Computed values

Ti2RhPtGa2 (space group P-6m2), +1.6% biaxial strain in the (0001) plane
functional: BLYP
electronic density of states near the Fermi level (within about 0.2 eV): 0.590 states/eV per atom
energy difference ΔE with respect to the unstrained lattice: 6.333 meV/atom
half-trace of the in-plane stress tensor (compression negative): 3.975 GPa

tetragonal Pt$_{2}$Si, -1.2% biaxial strain in the (100) plane
functional: WC
electronic density of states near the Fermi level (within about 0.2 eV): 0.266 states/eV per atom
average band velocity magnitude at E$_{F}$: 9.746 10⁵ m/s

tetragonal NbGe$_{2}$ (space group I4/mmm, tetragonal), on the lattice of WGe2
functional: DFT (r2SCAN)
electronic density of states near the Fermi level (within about 0.2 eV): 0.277 states/eV per atom
average band velocity magnitude at E$_{F}$: 7.645 10⁵ m/s

Sn2PbSi (space group P-6m2)
functional: DFT (r2SCAN)
electronic density of states near the Fermi level (within about 0.2 eV): 0.172 states/eV per atom